First-principles data

compound  space group  functional  result
Ti4Nb13  I4/m, no. 87  PBEsol  formation enthalpy 0.02 eV/atom
calcium fluoroberyllate (CaBeF4)  I41/amd, no. 141  HSE06  calculated smallest direct band-gap energy Eg,dir 10.26 eV; crystallographic density Dx 2.84 g cm⁻³; E_hull (compound itself excluded from the hull) -31 meV/atom
CsTcCl5  C2/m, no. 12  r2SCAN+rVV10  calculated band-gap energy 0.52 eV
Rb2PtSe2  Immm, no. 71  r2SCAN+rVV10  mean atomic volume 28.7 Å³ per atom
LiBa2AuSb2  Pmmn  r2SCAN+rVV10  crystallographic density Dx 6.46 g cm⁻³; E_hull (compound itself excluded from the hull) 7 meV/atom; energy of cohesion 3.68 eV/atom
LiLa2BiO6  P21/c  r2SCAN  formation enthalpy -2.57 eV/atom
Co2N  Pnnm  r2SCAN  magnetic polarization (J = μ_0M) from r2SCAN 0.00 T
LiIrS2  P3m1, no. 156  evGW0 from r2SCAN  evGW0 direct band gap 2.34 eV